Simulation summary

When monoclinic Sn4Cd2Pb2TeS7 in No. 8 is calculated with PET-OMat-S (machine-learned potential), the cell volume per atom is 27.0 Å³/atom.
We ran DFT-PBEsol on SrSiO3 in Pna21 and found that its θD from elastic constants is 345.1 K.